Simulation summary

Compound	Symmetry	Case	Method	Remark	Result
W$_2$N	No. 141	free-standing wire, 0.48 nm across and running along [001],, W$_8$N$_4$ per period, 12 atoms in total	RPBE on rescaled r²SCAN geometries	this method missed its lab check on elements' work functions; counted from a Fermi level inside its gap	work function Φ 3.66 eV
a-In–Ga–Zn–O with cation ratio In:Ga:Zn = 1:3:2	-	In atom (bonded to 4 O and 1 H; to 6 O without the defect; 1.91 Å from the defect) at interstitial H (charge -1; as H on metal; nearest metals Ga at 1.8 Å, In at 1.9 Å, Ga at 3.1 Å, Ga at 3.3 Å and Ga at 3.3 Å)	DFT (r2SCAN)	not checked against measurements; a learned potential made the glass; usually not the lowest form at this charge; includes a lasting rearrangement of the glass; without the cell's charged background, about 0.2 eV higher per unit of positive charge; with the core hole its sign may differ	initial-state chemical shift of the In 1s binding energy from its mean in the defect-free film 0.67 eV; In 1s BE shift (initial state only, same atom, defective minus pristine) 0.20 eV
a-In-Ga-O (cation ratio In:Ga = 2:1)	-	In atom (bonded to 6 O; 3.22 Å from the defect) at an O vacancy (charge +2; the missing O was bonded to 2 In and 1 Ga; nearest metals Ga at 1.9 Å, In at 2.5 Å, In at 2.8 Å, In at 3.2 Å and In at 3.6 Å)	DFT (r2SCAN)	such values missed their lab check, which had only other elements; a learned potential made the glass; includes a lasting rearrangement of the glass	¹¹⁵In NMR quadrupolar coupling parameter C_Q 168 MHz; electric field gradient asymmetry parameter 0.71
Co(CO)3(NO) adsorbed on Co/Si-terminated CoSi(100) precovered with 12.8 H per nm²	-	1.17 nm² cell	optB88-vdW//rev-vdW-DF2	the same calculation in rev-vdW-DF2 missed its lab check on clean surfaces; the layer rearranges into a higher form than its reference, and a lower one may exist; an adsorbed state may be short-lived; it may split as it lands	adsorbate binding energy (negative = attractive) -0.65 eV
a-Ga-Zn-O (cation ratio Ga:Zn = 2:1)	-	Ga atom (bonded to 5 O; to 4 O without the defect; 2.54 Å from the defect) at interstitial H (charge -1; as a hydroxyl; nearest metals Ga at 2.5 Å, Ga at 2.5 Å, Ga at 2.6 Å, Ga at 3.0 Å and Ga at 3.1 Å)	DFT (r2SCAN)	such values missed their lab check; a learned potential made the glass; metals trap two of the electrons; includes a lasting rearrangement of the glass	C_Q(⁷¹Ga) -7.5 MHz; electric field gradient asymmetry parameter 0.68
rutile SnO2	P42/mnm	P on O's site, charge +3, P relaxed off the site, like an interstitial beside a vacancy, no free-carrier scattering, 1e20 defects/cm³, averaged over directions	HSE06 (partly with r²SCAN force constants) + T-matrix and Boltzmann transport	the same calculation in r2SCAN missed its lab check on dopants that give free carriers; the defect's scattering is probably a little low	300 K lattice thermal conductivity with phonon MFPs boundary-limited to 20 nm 7.89 W/mK; 300 K lattice thermal conductivity with phonon MFPs boundary-limited to 100 nm 11.4 W/mK; 300 K lattice thermal conductivity with phonon MFPs boundary-limited to 1000 nm 15.6 W/mK
gas-phase reaction MoO2(acac)2 + cyclo[NHSiH2NHSiH2] → MoO2(NHSiH2NHSiH2OC(CH3)(CHC(O)(CH3)))(acac)	-	second reactant: a molecular model of a silazane ring of two Si; surface modeled: silicon nitride; acac: acetylacetonate	r²SCAN-D4//ωB97X-D3(BJ) (ωB97X-V for some structures)	not checked against measurements; another of the model's groups binds in the highest saddle, which may lie too low; a structure keeps a stray imaginary mode; part of the path wasn't followed, so the barrier may be higher	ΔH‡ (298 K, singlet path, vs. separated reactants) 20.9 kJ mol⁻¹
Ni solute at a symmetric Σ11 (332)/[1$\bar{1}$0] tilt boundary in BCC Mo	-	replacing Mo, 4.3 solute atoms per nm²	PBEsol + Landauer transport	the same calculation in r2SCAN missed its lab check on pure metals' clean boundaries; may not be converged	excess specific resistance relative to the clean boundary -0.020 fΩ m²; RA product 0.866 fΩ m²; 1 − T̄ (T̄ = mean electron transmission probability) 51.9 %; Landauer G/A 0.5993 ×10¹⁵ S/m²